DFT results

Crystal; Symmetry; Case; Functional; Remark; Result
Zn3Be3Se5Te; No. 156; -; PBEsol; -; "C13 37.15 GPa; C33 138.9 GPa; C44 31.74 GPa; VRH Poisson's ratio 0.275; aggregate compressional wave velocity V_P 4.791 km/s; shear sound speed (polycrystalline) 2.670 km/s"
Ni2AgAu; No. 10; -; r²SCAN+SOC; -; "electronic density of states near the Fermi level (within about 0.2 eV) 0.912 states/eV per atom; maximum site-projected spin moment 0.647 μB; maximum magnitude of the site-projected orbital moment 0.064 μB"
TaNbCo3Cu; No. 160; (0001) biaxial strain, ε = -1.5%; PET-OMat-S (machine-learned potential); -; lowest zone-center optical phonon frequency (negative if imaginary) 29.38 cm-1
Li2CaMgBr4Cl2; P1; +1% uniaxial strain along [010]; r2SCAN; -; cell volume per atom 24.9 Å³ per atom
Sc2HfPt2; No. 164; -; LDA; -; ΔE_f -0.94 eV/atom
GaCl; No. 63; +1.6% [001] uniaxial strain; optB88-vdW; -; lowest zone-center optical phonon frequency (negative if imaginary) 51.79 cm-1
Li2Ta3Nb3O16; No. 5; -; LDA; doubtful: it includes the strain energy of another functional's geometry; ΔE_f -3.14 eV/atom
InScZnO4; No. 160; -; PBEsol; -; low-frequency dielectric constant 13.6